Simulation summary

* B3 BeSe: DFT (r2SCAN) maximum directional lattice thermal conductivity at room temperature from the Boltzmann transport equation with r2SCAN 100.24 W m-1 K-1
* (010) orthorhombic IrPtB surface [No. 43]: DFT (r2SCAN) surface energy σ 1.74 J/m^2
* ZrNbFe4 [F-43m], (110) surface: DFT (r2SCAN) surface energy σ 2.57 J/m^2
* (010) monoclinic CuInSeS surface [No. 9]: DFT (r2SCAN) ionisation energy 5.13 eV